Calculated properties

Compound; Symmetry; System; Functional; Remark; Surface energy [J/m2]; expt.
Cu(111) slab; Fm-3m, no. 225; 8.4 Å thick layer; PBE+D3; doubtful: it includes the strain energy of another functional's geometry; 2.08; Cu (Fm-3m): mean surface energy 1.65 J/m² (solid-vapor)
m-HfO2(010) slab; -; 5.2 Å thick layer; RPBE; doubtful: it includes the strain energy of another functional's geometry; 2.20; -
HfTiN(100) slab; Pmn21, no. 31; 6.3 Å thick layer; PBE+rVV10L; doubtful: it includes the strain energy of another functional's geometry; 2.65; -
Si2CN4(100) slab; Aea2, no. 41; 13.8 Å thick layer; DFT-PBE; doubtful: it includes the strain energy of another functional's geometry; 1.21; -
corundum-type In2O3(0001) slab; R-3c, no. 167; 9.8 Å thick layer; WC; doubtful: it includes the strain energy of another functional's geometry; 1.12; -
Nb2W3Mo2; C2/m; (100) surface, 14.8 Å film; DFT (LDA); doubtful: the reference from which the result counts may be unsound; 3.55; -
ilmenite-type ZnSnO3(0001) slab; R-3, no. 148; 9.5 Å thick layer; PBE+D3(BJ); doubtful: it includes the strain energy of another functional's geometry; 0.70; -
antifluorite K2Se(111) slab; -; 8.6 Å thick layer; PBE+D3; doubtful: it includes the strain energy of another functional's geometry; 0.24; -
PtNiCu2(010) slab; Cm, no. 8; 4.0 Å thick layer; BLYP; doubtful: it includes the strain energy of another functional's geometry; 1.52; -
C49 TiSi2; Cmcm; (001) surface, 8.9 Å film; revPBE; doubtful: it includes the strain energy of another functional's geometry; 1.44; -
CaHgF2I2(11-20) slab; R-3m, no. 166; 5.9 Å thick layer; DFT-PBEsol; -; 0.15; -
Zn2SeS(100) slab; Pmn21, no. 31; 7.8 Å thick layer; DFT-PBEsol; -; 0.40; -